Computed values

optB88-vdW//rev-vdW-DF2 gives CH3Cl adsorbate on Ni2Al3(10-11), Al-terminated (remark: the same calculation in rev-vdW-DF2 missed its lab check on binding energies) a harmonic free energy of adsorption at 10 Pa (200 °C) of 0.56 eV, a harmonic free energy of adsorption at 10 Pa (300 °C) of 0.77 eV and a harmonic free energy of adsorption at 10 Pa (400 °C) of 0.97 eV.
optB88-vdW//rev-vdW-DF2 gives CH2CHCHCCH2 on the Al/Cu-terminated η2-CuAl(001) surface, with a the longest and b the shortest cell axis (remark: the same calculation in rev-vdW-DF2 missed its lab check on binding energies) a harmonic free energy of adsorption at 10 Pa (200 °C) of -1.19 eV, a harmonic free energy of adsorption at 10 Pa (300 °C) of -0.89 eV and a harmonic free energy of adsorption at 10 Pa (400 °C) of -0.58 eV.
optB88-vdW//rev-vdW-DF2 gives Al(C2H5)2Cl adsorbed on Al/Ni-terminated NiAl(110) (remark: the same calculation in rev-vdW-DF2 missed its lab check on binding energies) a harmonic free energy of adsorption at 10 Pa (200 °C) of -0.10 eV and a harmonic free energy of adsorption at 10 Pa (300 °C) of 0.17 eV.